DFT (r2SCAN) gives Hf1 Rh2 Sc1 (Fm-3m) a volume of 16.9 Å^3/atom.
DFT (PBEsol) predicts that C6 Si5 Sn1 (Pmm2) has an orientationally averaged effective hole mass (harmonic average) of 0.596 m_0, an arithmetic mean of the Voigt and Reuss shear moduli of 161.9 GPa, an aggregate Young's modulus Y (VRH) of 384.2 GPa, a Poisson's ratio (Voigt–Reuss–Hill average) of 0.186 and an empirical Vickers hardness estimate of 24.45 GPa.
PET-OMat-S (machine-learned potential) predicts that HfTiCu (P4/mmm) (remark: without LO-TO splitting) has a highest-frequency Γ mode without LO–TO splitting of 252 cm-1.
DFT-LDA predicts that Al1 Na1 Se2 (I-42d) (remark: doubtful: it includes the strain energy of another functional's geometry) has a formation energy per atom of -1.01 eV atom⁻¹.
PET-OMAD-S (machine-learned potential) gives Cd2 Hg1 Te4 Zn1 (P3m1) a K0 of 42 GPa.
DFT (r2SCAN) gives Ge1 Hf1 O4 (I41/amd) a static dielectric constant κ of 13.6.
hybrid DFT (HSE06) gives wurtzite ZnS (P63mc) (+1.5% shear, axes [0001] and [11-20]) a computed minimum direct band gap of 3.444 eV. In the lab, unstrained ZnS (2H, P63mc) shows a band gap of 3.91 eV (2 K, gap at Gamma).
PET-MAD-S 1.6 (machine-learned potential) gives In1 Lu1 Se2 (R3m) (remark: without LO-TO splitting) a highest-frequency Γ mode without LO–TO splitting of 166 cm-1.